Calculated properties

According to hybrid DFT (HSE06), a complex of gold on a lattice site and an interstitial chromium atom (Au_Si–Cr_i) in Si-I (charge -1, spin 2, about Cs symmetry, nucleus: Si with 4 Si at 2.32 to 2.44 Å and 1 Cr at 2.49 Å, 2.49 Å from the atom with the most spin, mean of 2 alike) (remark: sensitive to the k-mesh; the isotropic part lacks core polarization) has a principal ²⁹Si hyperfine value (smallest in size) of 7.49 MHz, a principal ²⁹Si hyperfine value (middle in size) of 8.53 MHz and a principal ²⁹Si hyperfine value (largest in size) of 11.4 MHz.